First-principles data

optB88-vdW run on FeRu (space group No. 227), (001) facet, 3.7 Å film (remark: not the ground state) finished: work function Φ = 4.4 eV